[HSE06] BaScAu (space group P4/nmm), (100) surface, 14.5 Å film (remark: doubtful: it includes the strain energy of another functional's geometry): γ_surf = 0.66 J m⁻²
[PBEsol] GaTaO4(0 1 0) slab (space group Pna2_1), 9.3 Å film: γ_surf = 1.68 J m⁻²
[PBEsol+DMFT] L12 MnNi3: largest local d moment surviving at long times in the paramagnet = 3.442 Bohr magnetons, highest instantaneous on-site magnetic moment of the d electrons = 3.622 Bohr magnetons
[PBEsol] Nb2PtPd9 (space group P4/mmm), neutral Nb vacancy (V_Nb), 24-atom cell (remark: doubtful): density of states within about 0.4 eV of the Fermi energy = 0.850 states/eV per atom
[PBEsol] PdPtSn (space group P31m), neutral Pt-on-Sn antisite defect (Pt_Sn) (next to 6 Pd and 3 Pt), 27-atom cell, from the pure elements: ΔE_f = 1.82 eV
[WC] BaCaCdSb2 (space group Cmc21), (100) surface, 4.7 Å film: CBM depth below vacuum = 2.57 eV
[PBEsol] Ta4Ir5 (space group I4/mmm): density of states within about 0.4 eV of the Fermi energy = 0.638 states/eV per atom
[TASK] LaBr3, (0001) film, about 11 Å thick, with I for the outermost Br: VBM depth below vacuum = 6.40 eV
[HSE06] SrCuPtGe2 (space group I-4m2): calculated band-gap energy = 0.00 eV
[r²SCAN] Nb5Ir4Rh(1 0 1) slab (space group P4/mmm), 11.2 Å film: average nearest-neighbor distance = 2.685 angstrom, slab thickness between the outermost nuclei = 10.53 angstrom, minimum atomic pair distance r_min = 2.608 angstrom
[DSH] CoC14N2H18O5 (space group Pm), F substituting for O (site 1 of 5), 1 in 5 (remark: doubtful): calculated width of the largest electronic gap close to E_F = 3.323 eV
[r²SCAN] CoSb2O3Br2, sheet (remark: not the ground state): maximum local spin moment = 2.545 Bohr magnetons